Simulation summary

crystal & space group & case & method & remark & result \\
\hline
HfPtSe₂Te₂ & Pm, #6 & -4.5% biaxial strain in the (100) plane & r2SCAN+rVV10 & - & density of states within about 0.2 eV of the Fermi level 0.290 states/eV per atom \\
Eu₂Sc₂CAs₂ & P6̄m2, #187 & - & DFT-r2SCAN & doubtful & density of states within about 0.2 eV of the Fermi level 0.739 states/eV per atom; spin polarisation near the Fermi level 95.94 % \\
ordered Ta₀.₅Nb₀.₅V₂ & F4̄3m, #216 & on the lattice of TaNbCr4 & WC & - & density of states within about 0.2 eV of the Fermi level 1.339 states/eV per atom \\
TaZrCN & P3m1, #156 & +2.4% uniaxial strain along [1-100], other dimensions held & WC & - & density of states within about 0.2 eV of the Fermi level 0.732 states/eV per atom; mean Fermi velocity 2.919 10⁵ m/s \\